* As$_4$S$_3$Se$_2$ in C2/c, uniaxial strain ∥ [100]: -1.2%: HSE06+D3(BJ) strong-absorption onset (α = 10 μm⁻¹) 2.198 eV, reflectance (589 nm) 32.90 %, real refractive index (589 nm) 3.671, real refractive index (193 nm) 2.068, optical constant k at λ = 193 nm 1.856